Computed values

NaSrAlF6 (space group #149) was studied in optB88-vdW, where its lowest optical phonon at the zone centre (negative if imaginary) equals 13.54 cm⁻¹.
Within PET-OMAD-S+D3(BJ) (machine-learned potential), CsKLi2Te2 (space group #164) is found to have a lowest optical phonon at the zone centre (negative if imaginary) of 57.06 cm⁻¹.
Within GGA-PBEsol, rock salt PbTe (space group #225) (+3.6% uniaxial strain along [111]) is found to have a lowest optical phonon at the zone centre (negative if imaginary) of 21.50 cm⁻¹.
Within r2SCAN+D3(BJ), InSbS3 (space group #12) (+1% biaxial strain in the (100) plane) is found to have a lowest optical phonon at the zone centre (negative if imaginary) of -36.89 cm⁻¹.
ScHfAuZn (space group P4mm) was studied in GGA-PBEsol, where its lowest optical phonon at the zone centre (negative if imaginary) equals 87.27 cm⁻¹.
Within GGA-PBEsol, MoPt3 (space group #59) (+1.6% biaxial strain in the (100) plane) is found to have a lowest optical phonon at the zone centre (negative if imaginary) of 82.77 cm⁻¹.
Ge3Si7 (space group #160) was studied in r²SCAN, where its lowest optical phonon at the zone centre (negative if imaginary) equals 66.11 cm⁻¹.
Within GAM, ZrAuAl (space group #187) is found to have a lowest optical phonon at the zone centre (negative if imaginary) of 95.74 cm⁻¹.
Within GGA-PBEsol, Ca4TeSeF4 (space group Cmmm) is found to have a lowest optical phonon at the zone centre (negative if imaginary) of 78.83 cm⁻¹.
Within rev-vdW-DF2, ZnSb2Te (space group #160) is found to have a lowest optical phonon at the zone centre (negative if imaginary) of 34.70 cm⁻¹.
Sn7Si (space group #160) (+1.5% biaxial strain in the (11-20) plane) was studied in PET-OMAD-S (machine-learned potential), where its lowest optical phonon at the zone centre (negative if imaginary) equals 26.14 cm⁻¹.
Co5Al4Pb (space group P4/mmm) was studied in MACE-MPA-0 (machine-learned potential), where its lowest optical phonon at the zone centre (negative if imaginary) equals 41.00 cm⁻¹.